{"compound": "bare α-Al2O3(0001)", "system": "surface Al atom (bonded to 3 O, and to F of the adsorbate; 0.7 Å above the adsorbate-free surface's top heavy atom; one of 2 alike) beside reacted MoF6 (split into F4Mo (on Al and O) and 2 × F (on Al)), coverage 0.73 per nm²", "method": "HSE06 ΔSCF on r²SCAN+rVV10 geometries", "remark": "its lab check passed, but had no case like this; other products may be lower", "XPS chemical shift of Al 2p3/2 from the substrate component [eV]": 0.28}
{"compound": "a free-standing (-201) film of 6 cation layers cut from β (C2/m) Ga2O3", "system": "indexed on a 12.2 × 3.0 × 5.8 Å cell, 2×1 cell, with 2 H2O taken up on each face per 45 Å² cell", "method": "one-shot HSE06 on r²SCAN+rVV10 orbitals and geometries", "remark": "not checked against measurements", "energy relative to the bulk β (C2/m) phase and free H2O at 0 K [meV per cation]": -11.9}
{"compound": "Ge(100)-(2×1), with one OH and one H on each dimer, and every OH on the same side of the row", "system": "band of the symmetric C-H stretch of CH3 bonded to C (3 modes per cell) at the reacting site after the step O-H* + Hf(NEtMe)4 → O-Hf(NEtMe)3* + HNEtMe, 1.3 nm² cell", "method": "PBEsol", "remark": "not checked against measurements; the product may have lower forms; rough, from few k-points", "in-plane infrared intensity Ix + Iy per cell [km/mol]": 50}
{"compound": "V2GaC", "space_group": "P63/mmc", "system": "r2SCAN structure", "method": "r²SCAN with spin–orbit coupling + Boltzmann transport with a constant mean free path", "remark": "not checked against measurements", "orbital MR (B ⊥ I, Bλ = 100 T nm, three-axis average) [%]": 1.3, "orbital MR (B ⊥ I, Bλ = 1000 T nm, three-axis average) [%]": 36, "longitudinal Lorentz-force magnetoresistance Δρ/ρ0 (three-axis mean, B × mean free path = 100 T nm) [%]": 0.39, "longitudinal Lorentz-force magnetoresistance Δρ/ρ0 (three-axis mean, B × mean free path = 1000 T nm) [%]": 10}